DFT results

Calculations on InGa2N2As (Cm, #8) with PBEsol yield an E_form of -0.19 eV atom⁻¹. Calculations on wurtzite indium(III) arsenide (P63mc, #186) (under uniaxial strain of -2% in the [1-100] direction) with PBE yield a strain energy of 2.383 meV/atom and a uniaxial stress (+ tensile, − compressive) of -1.312 GPa.